HSE06 run on Rb3SnP3S8 [No. 63] finished: computed band-gap energy = 2.12 eV